crystal & symmetry & theory & volume [Å³/atom] \\
\hline
PdSe3Si & C2/m & r2SCAN+rVV10 & 23.9 \\
Ag2GeS4Sr & I-42m & DFT-r2SCAN & 22.6 \\
AgAuSc2O4 & R-3m & DFT-r2SCAN & 13.8 \\
Ga16Al15Si2As31 & P1 & DFT-r2SCAN & 22.8 \\
CuLi2SbSe4 & I-42m & DFT-PBEsol & 23.4 \\
Ga6Re5Si6W & Cmm2 & DFT-r2SCAN & 13.7 \\
O6Si2Ti & C2/c & DFT-r2SCAN & 11.6 \\
Ca7CdSb16Zn16 & C2/m & HSEsol & 24.7 \\
Fe6Ge6Mn & P6/mmm & DFT-r2SCAN & 13.6 \\
SnGe2Si & I-42d & DFT-HSE06 & 24.7 \\
Li2BeC6H3 & P-3c1 & r2SCAN+rVV10 & 8.2 \\
CdCu2SeSnTe3 & Cm & r2SCAN+rVV10 & 28.3 \\
B8Nb7Ru6 & P6/m & DFT-r2SCAN & 11.7 \\
Si2O3S & C2/m & r2SCAN+rVV10 & 20.9 \\
LuSb3Se6 & P21/c & r2SCAN+rVV10 & 28.2 \\
Ba15EuNi16O32 & Pm & r2SCAN+U & 15.6 \\
Be2CuO4Sc & P-3m1 & DFT-r2SCAN & 9.6 \\
Hf3N6Sc2 & C2/m & DFT-r2SCAN & 12.5 \\
AgK3O6Sn2 & P21 & DFT-r2SCAN & 17.2 \\
Co2GaN3 & Imm2 & DFT-r2SCAN & 10.5 \\
Mg2N2Rh & I4/mmm & DFT-r2SCAN & 11.5 \\
Mn8AlSi7N16 & I-4 & DFT-r2SCAN & 10.6 \\
LaCuO2 & R-3m & optB86b-vdW & 18.0 \\
CIn2Nb2 & P63/mmc & DFT-r2SCAN & 17.8 \\